[ωB97M-V/SMD//B3LYP-D4] aqueous-phase reaction of H₃PO₄, aided by H₃O⁺, with the silicon nitride model compound Si(NH₂)₃-N(SiH₃)₂ to break the Si–N bond, associative route in 1 M pre-associated etchant with 3 extra explicit solvent waters (remark: this method missed its lab check): Gibbs free energy of the reactant complex relative to the separated reactants at 25 °C = -23.6 kJ/mol, Gibbs energy of activation Δ‡G for TS1 measured from the isolated reactants (formation of the Si-O bond, 25 °C) = -10.0 kJ/mol, relative free energy at 25 °C of the adduct formed as the second intermediate, with the sum of the isolated reactants set to zero = -67.8 kJ/mol, G(TS3, Si-O forming) − G(separated reactants) at 25 °C = -61.9 kJ/mol
[ωB97M-V/SMD//B3LYP-D4] acid hydrolysis of the Ti–N bond by aqueous H₃O⁺ in the Ti(OH)₃-NHTi(OH)₃ cluster model of an oxidized titanium nitride surface, hydrolysis in 1 M etchant with 3 extra explicit solvent waters (remark: this method missed its lab check; includes the metal's uptake of water; the metal may hold too few waters; forms with a further bridge, which can be much lower, were left out): Gibbs free energy of the reactant complex relative to the separated reactants at 25 °C = -47.3 kJ/mol, free energy of the product complex with respect to the isolated reactants at 25 °C = -108.4 kJ/mol